DFT results

BaSrCeZrO6 [P-1] by r²SCAN shifted to the HSE06 gap -> refractive index at long wavelengths 2.01, electronic permittivity 4.05, refractive index at 589 nm 2.06, birefringence at long wavelengths 0.019, birefringence at 589 nm 0.020, Abbe number 30
Cu2GeSe3 [Cmc21] by r²SCAN shifted to the HSE06 gap -> refractive index at long wavelengths 3.46, electronic permittivity 12.0, refractive index at 589 nm 3.22, birefringence at long wavelengths 0.182, birefringence at 589 nm 0.128, onset of direct absorption at 1 per μm 0.79 eV; vs experiment: Cu2GeSe3 (Imm2): electronic permittivity 12.6 (298 K, infrared reflectivity)
LiSrLaTeO6 [F-43m] by r²SCAN shifted to the HSE06 gap -> refractive index at long wavelengths 1.93, electronic permittivity 3.72, refractive index at 589 nm 1.96, Abbe number 47, onset of direct absorption at 1 per μm 5.71 eV, computed onset above band gap 0.18 eV
AgMg2GaS4 [I-42m] by r²SCAN shifted to the HSE06 gap -> refractive index at long wavelengths 2.17, electronic permittivity 4.71, refractive index at 589 nm 2.26, birefringence at long wavelengths 0.037, birefringence at 589 nm 0.046, Abbe number 18
Cs2NdSmSe4 [P2/m] by r²SCAN+rVV10 shifted to the HSE06 gap -> refractive index at long wavelengths 2.29, electronic permittivity 5.26, refractive index at 589 nm 2.46, birefringence at long wavelengths 0.090, birefringence at 589 nm 0.129, onset of direct absorption at 1 per μm 3.09 eV
RbIrSbO6 [P312] by r²SCAN shifted to the HSE06 gap -> refractive index at long wavelengths 2.17, electronic permittivity 4.71, refractive index at 589 nm 2.57, birefringence at long wavelengths 0.392, birefringence at 589 nm 1.016, onset of direct absorption at 1 per μm 1.82 eV
NiSO4·H2O [C2/c] by r²SCAN+U shifted to the HSE06 gap -> refractive index at long wavelengths 1.66, electronic permittivity 2.74, refractive index at 589 nm 1.67, birefringence at long wavelengths 0.059, birefringence at 589 nm 0.061, Abbe number 67
Cs3WH8 [I-42m] by r²SCAN shifted to the HSE06 gap -> refractive index at long wavelengths 1.81, electronic permittivity 3.29, refractive index at 589 nm 1.86, birefringence at long wavelengths 0.012, birefringence at 589 nm 0.018, onset of direct absorption at 1 per μm 2.56 eV